First-principles data

r2SCAN run on Re-doped Σ19 (116)[1-10] symmetric tilt grain boundary in bcc Mo, Mo substitutional site, 0.9 Å off the boundary plane, 1 solute/0.61 nm² (remark: this method missed its lab check) finished: ΔE_seg (bulk Mo substitutional reference, negative = exothermic segregation) = -0.41 eV
r²SCAN on r²SCAN+rVV10 geometries run on gaseous 1-dimethylamino-2-propanol (Hdmap), C atom (bonded to 2 H, N and C), isolated molecule finished: Bader charge on C in the ground state = 0.37 e, Q_Bader of C (final state, incl. core-hole charge) = -0.74 e
harmonic transition-state theory on optB88-vdW//rev-vdW-DF2 run on fragmentation of surface-bound SiCl3N(C(CH3)(NCH3))(CH3) into SiCl3 and N,N'-dimethylacetamidinate (Me-amd) adsorbates on MnP-type RhSi(011) with silicon termination (lattice constants b < a < c), Me-amd: N,N'-dimethylacetamidinate (remark: the same calculation in rev-vdW-DF2 missed its lab check on barriers; a lower, chelated state may have been missed; a lower path, on which other bonds change too, may exist; only an estimate, as no saddle converged) finished: lg(k_fwd/s⁻¹) at 200 °C = -0.3, lg(k_fwd/s⁻¹) at 300 °C = 2.3, lg(k_fwd/s⁻¹) at 400 °C = 4.1
transition-state theory on r²SCAN+rVV10 run on bare ruthenium(0001), reaction HfCp(NMe2)3 → C11H22HfN3* + H* (by C-H scission; HfCp(NMe2)3 = (cyclopentadienyl)tris(dimethylamido)hafnium) at a full inhibitor layer of 2,2,6,6-tetramethyl-3,5-heptanedione (enol) (bound by Hthd → C11H19O2* + ½ H2; 1.9 per nm²), at a gas pressure of 10 Pa, in a 1.57 nm² simulation cell (remark: not checked against measurements; with estimated vibrations) finished: Arrhenius activation energy referenced to the adsorbed state at 250 °C = 1.91 eV, log10 of the pre-exponential factor for the reaction from the adsorbed state in s⁻¹ at 250 °C = 8.4, log k (base 10, k in s⁻¹) for the surface reaction from the adsorbed state at 250 °C = -10.0, log10 of the reaction probability at 250 °C = -23.4
ωB97M-V//ωB97X-D3(BJ) run on gas-phase protolysis WH2Cp2 + CH3OH → WH2(CH3O)Cp + CpH (remark: this method missed its lab check on activation energies; part of the path wasn't followed, so the barrier may be higher) finished: activation enthalpy ΔH‡ at 298 K for the singlet pathway from isolated reactants = 150.4 kJ/mol
RPBE//r²SCAN+rVV10 run on (100) HfF4, reaction Hf(acac)3* + F* + Hacac(g) → Hf(acac)4* + HF(g) at a top Hf atom (originally bonded to 6 F), A = 1.52 nm² per surface cell (remark: not checked against measurements; a state may be metastable; crowded by its periodic images) finished: energy of reaction for ligand uptake = 1.94 eV
HSE06 run on 9R Li (R-3m), geometry optimized at the r²SCAN level finished: average Fermi velocity = 9.89 ×10⁵ m/s
PBEsol + Kubo-Greenwood run on Al (Fm-3m), boron atoms inserted at random interstitial positions, 12.0 defects per 100 lattice sites, static lattice, directionally averaged (remark: not checked against measurements) finished: electrical resistivity in the T → 0 limit = 26.9 μΩ cm, residual resistivity per unit defect concentration = 2.2 μΩ cm per % of sites